Simulation summary

| Formula | Case | Theory | r_min(Ti–W) measured from the solute [angstrom] | Q_Bader(Ti solute) [e] | Hirshfeld magnetic moment on the Ti solute atom [μB] | Voronoi volume VV of solute Ti [Å3] |
|---|---|---|---|---|---|---|
| Ti at the Σ9 symmetric tilt boundary with GB plane (221) and tilt axis [1-10] in bcc W | most stable solute configuration, Γ = 1/0.90 atoms/nm² | DFT-r2SCAN | 2.74 | 1.35 | 0.00 | 18.0 |